DFT results

Q: What does r2SCAN give for α-Mg2P2O7 (space group P21/c)?
A: The formation energy per atom is -2.77 eV per atom.

Q: What does HSE06 give for LiAlSi2N4 (space group Pc)?
A: The theoretical minimum direct band gap is 6.34 eV, the density is 3.14 g cm⁻³ and the energy relative to competing phases is 1 meV per atom.